Y2Pt5Cu2Au (space group P4/mbm, #127) by DFT-r2SCAN → mean atomic volume 16.8 Å3/atom
ScZr3Al8 (space group P3m1) by DFT-r2SCAN → mean atomic volume 17.6 Å3/atom
Cr2Pt9Ag (space group P4/mmm, #123) by DFT-r2SCAN → mean atomic volume 15.1 Å3/atom
CoRuF6 (space group R-3, #148) by r²SCAN+U → mean atomic volume 12.5 Å3/atom
SrSn5Se6 (space group C2/m, #12) by r²SCAN+rVV10 → mean atomic volume 27.6 Å3/atom
SrGaPaO5 (space group C2/c, #15) by DFT-r2SCAN → mean atomic volume 15.7 Å3/atom
PoAt2Br6 (space group C2/c, #15) by r²SCAN+rVV10 → mean atomic volume 39.2 Å3/atom
LaGdS2 (space group R-3m, #166) by DFT-r2SCAN → mean atomic volume 23.6 Å3/atom